DFT results

Si substituting for Al at the Σ3 (111)[1-10] symmetric tilt grain boundary in NiAl with the CsCl structure, one solute atom per 0.57 nm²; RPBE (remark: not checked against measurements); free-surface minus interface segregation energy per solute atom (Rice-Wang, negative = embrittling), with the most stable site on either fracture surface: -0.54 eV
interstitial boron at the (101) twin boundary in C54 TiSi2, one solute atom per 0.80 nm², with a the shortest axis and c the longest; RPBE (remark: not checked against measurements); free-surface minus interface segregation energy per solute atom (Rice-Wang, negative = embrittling), with the most stable site on either fracture surface: -1.29 eV
Sn at the Mo Σ3 (111) symmetric tilt GB with [1-10] tilt axis (bcc), one solute atom per 0.69 nm²; RPBE (remark: only its sign in r2SCAN was checked against measurements); free-surface minus interface segregation energy per solute atom (Rice-Wang, negative = embrittling), with the most stable site on either fracture surface: -1.41 eV
O solute at the (11-22)[1-100] symmetrical tilt grain boundary in hcp Ru, one solute atom per 0.95 nm²; r²SCAN (remark: only its sign was checked against measurements; the host has moments that may be an artifact); free-surface minus interface segregation energy per solute atom (Rice-Wang, negative = embrittling), with the most stable site on either fracture surface: -3.61 eV; ΔW_sep (solute at its lowest-energy fracture-surface site): -0.61 J/m²
In-doped Σ11 (113)[1-10] symmetric tilt grain boundary in fcc Cu, one solute atom per 0.85 nm²; r²SCAN (remark: only its sign was checked against measurements); free-surface minus interface segregation energy per solute atom (Rice-Wang, negative = embrittling), with the most stable site on either fracture surface: -0.93 eV; ΔW_sep (solute at its lowest-energy fracture-surface site): -0.18 J/m²
W at the Mo(110)/TiN(111) coincidence interface with Ti-terminated TiN, one solute atom per 0.98 nm², matched at 14:13 surface cells, rotated by 0.8°, TiN strained by 0.2% and -2.7%; GGA-PBEsol (remark: the same calculation in r2SCAN missed its lab check; an idealized interface, with no sites tried inside the TiN); free-surface minus interface segregation energy per solute atom (Rice-Wang, negative = embrittling), with the solute on the TiN fracture surface: 2.93 eV
O interstitial at the Σ5 (310)/[001] symmetric tilt GB in CoSi2 (fluorite structure), one solute atom per 0.89 nm²; RPBE (remark: not checked against measurements; the host has moments that may be an artifact; the fracture surfaces are metastable); solute-induced change in the work of separation per solute atom in the Rice-Wang model, solute staying where cleavage leaves it (negative = embrittling): -0.73 eV
Al substituting for Ni at the (110) twin boundary in MnP-type NiSi, one solute atom per 0.68 nm²; GGA-PBEsol (remark: not checked against measurements; the fracture surfaces are metastable; a lower, rearranged form isn't counted); free-surface minus interface segregation energy per solute atom (Rice-Wang, negative = embrittling), with the most stable site on either fracture surface: -1.77 eV
W impurity at the Σ5 (310)[001] symmetric tilt grain boundary in face-centered cubic Ir, one solute atom per 0.94 nm²; GGA-PBEsol (remark: only its sign in r2SCAN was checked against measurements); free-surface minus interface segregation energy per solute atom (Rice-Wang, negative = embrittling), with the most stable site on either fracture surface: 0.02 eV
C substituting for Si at the Σ11 (113)[1-10] symmetric tilt grain boundary in fluorite NiSi2, one solute atom per 0.72 nm²; r²SCAN (remark: not checked against measurements); free-surface minus interface segregation energy per solute atom (Rice-Wang, negative = embrittling), with the most stable site on either fracture surface: 0.77 eV; ΔW_sep (solute at its lowest-energy fracture-surface site): 0.17 J/m²; surface segregation energy from a substitutional site in bulk NiSi2, solute at its most stable site on either fracture surface (negative if bound): -1.13 eV
interstitial C solute at the symmetric tilt grain boundary of θ-CuAl2 with boundary plane (101) and tilt axis [010], one solute atom per 0.92 nm²; r²SCAN (remark: not checked against measurements; a lower structure of the clean boundary exists); free-surface minus interface segregation energy per solute atom (Rice-Wang, negative = embrittling), with the most stable site on either fracture surface: 0.53 eV; ΔW_sep (solute at its lowest-energy fracture-surface site): 0.09 J/m²; surface segregation energy from an interstitial site in bulk CuAl2, solute at its most stable site on either fracture surface (negative if bound): -0.11 eV
interstitial C at the coincidence interface of tetragonal MoSi2(110) with β-Si3N4(0001), one solute atom per 0.53 nm², matched at 3:1 surface cells, rotated by 29.9°, Si3N4 strained by 3.1% and 2.8%; GGA-PBEsol (remark: the same calculation in r2SCAN missed its lab check; an idealized interface, with no sites tried inside the Si3N4; the fracture surfaces are metastable); free-surface minus interface segregation energy per solute atom (Rice-Wang, negative = embrittling), with the solute on the MoSi2 fracture surface: 0.80 eV